{"formula": "HSi2O3Br", "sg": "P1", "xc": "PBE with ACBN0's U's", "mean U of the most electronegative anion's p shell by ACBN0 [eV]": 7.9}